Calculated properties

Crystal  Space group  System  Theory  Remark  Result
zinc-blende GaSb  -  Se_{Sb}, each chemical potential set to the energy per atom of the pure element  rev-vdW-DF2 with HSE06 band edges  an unsure finite-size correction; not checked against measurements  defect formation energy at mid-gap -0.22 eV; thermodynamically stable charge state at EF = E_VBM + Eg/2 1 e
protolytic elimination of CH₄ from SiCl(CH₃)₃ + PH₃ to form CH₃SiCl(CH₃)PH₂ in the gas phase  -  -  transition-state theory with Eckart tunneling on PBE0-D3(BJ)//ωB97X-D3(BJ)  the same calculation in ωB97M-V missed its lab check on rates  log₁₀[k∞(100 °C)/(cm³ molec⁻¹ s⁻¹)] -48.6; log₁₀[k∞(200 °C)/(cm³ molec⁻¹ s⁻¹)] -41.3; log₁₀[k∞(300 °C)/(cm³ molec⁻¹ s⁻¹)] -36.4; log₁₀[k∞(400 °C)/(cm³ molec⁻¹ s⁻¹)] -33.0
a-In–Ga–Zn–O with cation ratio In:Ga:Zn = 1:4:1  -  O atom (bonded to 1 In, 1 Ga and 1 Zn; 3.01 Å from the defect) at an O vacancy holding one H (charge -1; as H on metal; the missing O was bonded to 3 Ga and 1 Zn; nearest metals Ga at 1.5 Å, Ga at 1.8 Å, Zn at 2.2 Å, Ga at 2.4 Å and Zn at 3.4 Å)  HSE06 on r²SCAN geometries  such values missed their lab check; a learned potential made the glass; it may ionize in a larger cell; metals trap two of the electrons, and in HSE06 such forms are almost never as stable as charge +1  NQCC C_Q for ¹⁷O 5.44 MHz
amorphous In-Ga-Zn oxide (In:Ga:Zn = 3:2:1)  -  O atom (of a hydroxyl; neighbours Ga at 1.82 Å (which has 4 O), In at 2.20 Å (4 O); H at 0.979 Å; 0.98 Å from the defect) at interstitial H (charge -1; as a hydroxyl; nearest metals Ga at 2.4 Å, In at 2.8 Å, In at 3.0 Å, In at 3.2 Å and Ga at 3.2 Å)  LAK ΔSCF on r²SCAN geometries  a learned potential made the glass; it may ionize in a larger cell; metals trap two of the electrons, and in HSE06 such forms are almost never as stable as charge +1; includes a lasting rearrangement of the glass; without the cell's charged background, about 0.2 eV higher per unit of positive charge  O 1s core-level binding energy shift relative to the O average in the defect-free film 1.03 eV
gas-phase dissociative ionization e⁻ + MnCp(OH) → MnCp + OH⁺ + 2 e⁻  -  -  CCSD(T)//ωB97X-D3(BJ)  not checked against measurements  thermodynamic energy threshold E_thr at 0 K 17.13 eV
vitreous TiSi₂O₆  -  reaction Si-O + H2O → Si-OH + H-O of one molecule with one Si-O bond, one representative bond, r = 1.61 Å, attacked atom Si (neighbors O ×4), leaving atom O (neighbors Si ×1, Ti ×1, bond angle 139°)  PBE0-D3(BJ) on r²SCAN+rVV10 geometries  barely checked against measurements; a learned potential made the glass; other bonds change too; probably about 0.2 eV too low, to judge by coupled cluster on molecules; the search is unsure in glasses with a metal; the attacked bond doesn't fully break; a higher saddle may lie on the way  activation energy relative to the molecule's lowest-energy state next to the bond 1.43 eV
diamond cubic Si  #227  S_{Si}, charge +1, spin 1/2, about Td symmetry, nucleus: Si with 4 Si at 2.36 Å, 6.59 Å from the atom with the most spin, mean of 12 alike  r²SCAN on HSE06 geometries  -  Voronoi atomic spin population ρ 0.000 electrons
ordered In₀.₂₅Al₀.₇₅As  #215  Pdᵢ, ordered phase of the alloy  r²SCAN with HSE06 band edges  a lower state may be missing; such peaks were too low in GaN  emission peak energy for radiative electron capture in charge state +1 1.71 eV
Ge–Si bond cleavage in GeH₃-SiH₃ (a cluster model of SiGe) by aqueous F⁻ in the presence of NH₄⁺  -  1 M pre-complexed etchant, +3 explicit H2O, direct reaction, no adduct formed  ωB97M-V/SMD//B3LYP-D4  this method missed its lab check; rough, as its top isn't a saddle; ωB97M-V's barriers for Ge and SiGe are far above those from measured etch rates  gas-phase ΔEel part of the activation Gibbs energy at 25 °C 145.7 kJ mol⁻¹; contribution of implicit solvation to the free energy of activation at 25 °C -27.1 kJ mol⁻¹; ΔZPE‡ at 25 °C -0.1 kJ mol⁻¹; thermal enthalpy correction to ΔG‡ (excluding ZPE) at 25 °C 2.9 kJ mol⁻¹; ΔG‡ − ΔH‡ at 25 °C (entropic term, −TΔS‡) 41.9 kJ mol⁻¹
a-In–Ga–Zn–O with cation ratio In:Ga:Zn = 2:1:2  -  In atom (with a share of the trapped electrons; neighbours O at 2.03, 2.16 and 2.19 Å; nearest metal Zn at 2.69 Å; 1.64 Å from the defect) at an O vacancy with one H 3.5 Å away (charge -1; as H on metal; the missing O was bonded to 2 In and 1 Zn; the metals nearest to the vacant site are In at 1.6 Å, Zn at 1.7 Å, Zn at 1.8 Å, In at 3.6 Å and Zn at 4.0 Å)  r²SCAN  such values missed their lab check, which had only other elements; a learned potential made the glass; metals trap two of the electrons, and in HSE06 such forms are almost never as stable as charge +1  nuclear quadrupole interaction constant C_Q(¹¹⁵In) -353 MHz; asymmetry parameter η of the electric field gradient tensor 0.55
gas-phase dissociative ionization e⁻ + LaCl3(SMe2) → LaCl2(SMe2) + Cl⁺ + 2 e⁻  -  -  CCSD(T)//ωB97X-D3(BJ)  not checked against measurements  thermodynamic energy threshold E_thr at 0 K 18.45 eV
a-In–Ga–Zn–O with cation ratio In:Ga:Zn = 1:3:6  -  O atom (neighbours Ga at 1.86 Å (which has 4 O), Ga at 1.87 Å (3 O), Zn at 1.96 Å (5 O); 3.31 Å from the defect) at an O vacancy holding one H (charge 0; as H on metal; the missing O was bonded to 1 In, 1 Ga and 1 Zn; nearest metals Ga at 2.1 Å, Zn at 2.2 Å, In at 2.2 Å, Zn at 3.3 Å and Zn at 3.5 Å)  HSE06 on r²SCAN geometries  a learned potential made the glass; it may ionize in a larger cell; this form is never the stable one in HSE06  local s spin magnetization inside the PAW sphere 0.009 electrons; p-projected spin density integrated over the atomic PAW sphere 0.039 electrons